| Formula | Space group | Method | Result | observed |
|---|---|---|---|---|
| Mg$_3$Hg$_5$S$_7$Se | P3m1 | MACE-MPA-0 (machine-learned potential) | Voigt–Reuss–Hill shear modulus 15.27 GPa; Young's modulus E in the Hill approximation 41.53 GPa; c$_{11}$ 72.05 GPa; c$_{12}$ 43.04 GPa; c$_{13}$ 33.88 GPa; c$_{33}$ 79.18 GPa | - |
| PtCdInZn | P4mm | MACE-MPA-0 (machine-learned potential) | Voigt–Reuss–Hill shear modulus 21.63 GPa; Young's modulus E in the Hill approximation 59.85 GPa; c$_{11}$ 88.31 GPa; c$_{12}$ 76.33 GPa; c$_{13}$ 72.14 GPa; c$_{33}$ 188.2 GPa | - |
| GaInN2 | R-3m | DFT-PBE | Voigt–Reuss–Hill shear modulus 56.64 GPa; Young's modulus E in the Hill approximation 153.7 GPa; c$_{11}$ 272.3 GPa; c$_{12}$ 178.4 GPa; c$_{13}$ 80.96 GPa | - |
| BN | P6$_3$/mmc | rVV10 | Voigt–Reuss–Hill shear modulus 89.92 GPa; Young's modulus E in the Hill approximation 220.6 GPa; ΔE (vs. R3m phase) 2.08 meV atom⁻¹; Poisson's ratio (Hill) 0.227 | Young's modulus 84 GPa (hexagonal, ceramic, hot-pressed, parallel direction), Poisson's ratio 0.2 (hexagonal (h-BN)); BN (cubic (c-BN), F-43m): shear modulus 405 GPa |
| Hf3NbO8 | Pmm2 | SevenNet-0 (machine-learned potential) | Voigt–Reuss–Hill shear modulus 44.36 GPa; Young's modulus E in the Hill approximation 121.8 GPa; Poisson's ratio (Hill) 0.373; polycrystalline P-wave velocity 4.842 km/s; aggregate shear-wave velocity V$_S$ 2.181 km/s; θ$_D$^el 327.1 K | - |
| La$_3$C$_2$I | P-3m1 | PET-OMAD-S (machine-learned potential) | Voigt–Reuss–Hill shear modulus 18.68 GPa; Young's modulus E in the Hill approximation 51.60 GPa; c$_{11}$ 106.6 GPa; c$_{12}$ 66.23 GPa; c$_{13}$ 54.14 GPa; c$_{33}$ 94.24 GPa | - |
| CuAu-ordered In$_{0.5}$Ga$_{0.5}$P | P-4m2 | DFT-PBE | Voigt–Reuss–Hill shear modulus 39.15 GPa; Young's modulus E in the Hill approximation 98.27 GPa; c$_{11}$ 125.7 GPa; c$_{12}$ 24.57 GPa; c$_{13}$ 49.10 GPa | - |
| Al3P2Sb | Imm2 | DFT-PBE | Voigt–Reuss–Hill shear modulus 39.67 GPa; Young's modulus E in the Hill approximation 99.91 GPa; Poisson's ratio (Hill) 0.259; H$_V$ (empirical estimate) 5.991 GPa; polycrystalline P-wave velocity 6.268 km/s | - |
| Bi$_4$Sb$_2$Te$_5$Se | P3m1 | SevenNet-0+D3(BJ) (machine-learned potential) | Voigt–Reuss–Hill shear modulus 12.59 GPa; Young's modulus E in the Hill approximation 34.23 GPa; c$_{11}$ 64.08 GPa; c$_{12}$ 29.59 GPa; c$_{13}$ 34.22 GPa; c$_{33}$ 45.68 GPa | - |
| aluminum niobium carbide AlNbC$_2$ | P6$_3$mc | PET-OMat-S (machine-learned potential) | Voigt–Reuss–Hill shear modulus 60.30 GPa; Young's modulus E in the Hill approximation 159.8 GPa; c$_{11}$ 270.5 GPa; c$_{12}$ 138.6 GPa; c$_{13}$ 113.5 GPa; c$_{33}$ 161.5 GPa | - |
| TiO2 | Fd-3m | CHGNet 0.3.0 (machine-learned potential) | Voigt–Reuss–Hill shear modulus 47.05 GPa; Young's modulus E in the Hill approximation 122.7 GPa; c$_{11}$ 140.1 GPa; c$_{12}$ 86.12 GPa; c$_{44}$ 68.28 GPa; Poisson's ratio (Hill) 0.304 | TiO2 (phase not stated): Young's modulus 288 GPa (polycrystal, 298 K); TiO2 (rutile, P42/mnm): shear modulus 109.48 GPa (single crystal, 298 K, Hill average from single-crystal constants, Brillouin scattering), Poisson's ratio 0.278 |
| Mg2Pb | Fm-3m | DFT-PBEsol | Voigt–Reuss–Hill shear modulus 22.76 GPa; Young's modulus E in the Hill approximation 57.19 GPa; c$_{11}$ 65.37 GPa; c$_{12}$ 25.94 GPa; c$_{44}$ 25.05 GPa; Poisson's ratio (Hill) 0.256 | shear modulus 28.4 GPa (Voigt average from measured stiffnesses), Young's modulus 68.2 GPa, C11 71.7 GPa, C12 22.1 GPa, C44 30.9 GPa, Poisson's ratio 0.21 |